DFT results

SiO2/Si(001) stack (structure 2), O dangling bond (backed by one Si) (charge -1; 2.6 Å into the amorphous SiO2 from the interface; nearest its centre are O at 0.0 Å, Si at 1.6 Å and Si at 1.8 Å) in a stack by PBEsol on HSE06 geometries (remark: atoms' shifts narrowly missed their lab check; one small model of the interface) -> defect-induced ΔEB(O 1s) (initial state, one atom 3.7 Å from the defect center, 2nd highest of 3 distinct values there) -0.52 eV, initial-state O 1s core-electron binding energy shift (ΔCEBE) induced by the defect on one atom lying 3.7 Å from its centre, the highest in value of 3 classes at that radius -0.36 eV, defect-induced initial-state ΔEB(Si 2p) for one atom at a distance of 3.7 Å from the defect center -0.53 eV, defect-induced ΔEB(Si 2p) (initial state, one atom 4.0 Å from the defect center, lower of 2 distinct values there) -0.74 eV, defect-induced Si 2p XPS binding energy shift in the initial-state approximation for the one atom of the higher-valued of 2 types located 4.0 Å from the center of the defect -0.52 eV
amorphous ZrO2 film on amorphous Al2O3, interstitial H (charge +1; at the interface; nearest its centre are H at 0.0 Å, O at 1.0 Å and O at 2.2 Å) in a stack by PBEsol on HSE06 geometries (remark: atoms' shifts narrowly missed their lab check; one small model of the interface) -> defect-induced O 1s XPS binding energy shift in the initial-state approximation for the one atom of the higher-valued of 2 types located 2.7 Å from the center of the defect 0.34 eV, defect-induced initial-state ΔEB(Zr 3d) for one atom at a distance of 2.8 Å from the defect center 0.40 eV, defect-induced initial-state ΔEB(O 1s) for one atom at a distance of 2.9 Å from the defect center 0.24 eV, defect-induced initial-state ΔEB(Zr 3d) for one atom at a distance of 2.9 Å from the defect center 0.31 eV, defect-induced initial-state ΔEB(O 1s) for one atom at a distance of 3.0 Å from the defect center 0.14 eV, defect-induced initial-state ΔEB(Al 2p) for one atom at a distance of 3.0 Å from the defect center 0.24 eV
SiO2 on the polar faces of 4H-SiC, interstitial C (charge +2; 1.9 Å into the amorphous SiO2 from the interface at the C face (000-1) of 4H-SiC; nearest its centre are C at 0.0 Å, O at 1.3 Å and O at 1.3 Å) in a stack by PBEsol on HSE06 geometries (remark: atoms' shifts narrowly missed their lab check; one small model of the interface) -> defect-induced ΔEB(O 1s) (initial state, one atom 1.3 Å from the defect center, lower of 2 distinct values there) 3.71 eV, defect-induced O 1s XPS binding energy shift in the initial-state approximation for the one atom of the higher-valued of 2 types located 1.3 Å from the center of the defect 3.89 eV, defect-induced initial-state ΔEB(Si 2p) for one atom at a distance of 1.9 Å from the defect center 1.06 eV, defect-induced initial-state ΔEB(Si 2p) for one atom at a distance of 2.5 Å from the defect center 2.54 eV, defect-induced initial-state ΔEB(O 1s) for one atom at a distance of 2.7 Å from the defect center 1.26 eV, defect-induced initial-state ΔEB(Si 2p) for one atom at a distance of 2.8 Å from the defect center 1.81 eV
monolayer MoS2 capped with amorphous HfO2, O vacancy (charge +2; 6.1 Å into the amorphous HfO2 from the interface; nearest its centre are O at 2.3 Å, O at 2.3 Å and O at 2.4 Å) in a stack by PBEsol on HSE06+D3(BJ) geometries (remark: atoms' shifts narrowly missed their lab check; one small model of the interface; includes a wider rearrangement of the stack) -> defect-induced ΔEB(O 1s) (initial state, one atom 2.3 Å from the defect center, lower of 2 distinct values there) -0.25 eV, defect-induced O 1s XPS binding energy shift in the initial-state approximation for the one atom of the higher-valued of 2 types located 2.3 Å from the center of the defect 0.52 eV, defect-induced initial-state ΔEB(O 1s) for one atom at a distance of 2.4 Å from the defect center 0.55 eV, defect-induced initial-state ΔEB(Hf 4f) for one atom at a distance of 2.4 Å from the defect center 0.73 eV, defect-induced initial-state ΔEB(O 1s) for one atom at a distance of 2.5 Å from the defect center 0.40 eV, defect-induced ΔEB(O 1s) (initial state, one atom 2.7 Å from the defect center, lower of 2 distinct values there) 0.29 eV